Computed values

Task: estimate the rigid-ion Morse (force field) result for Zr₃GeO₈ (P4/mmm) (remark: without LO-TO splitting).
Answer: highest Γ-point phonon frequency 935 1/cm

Task: estimate the PBE result for Hf₂CoNi₃Si₄ (C222).
Answer: formation energy per atom -0.75 eV/atom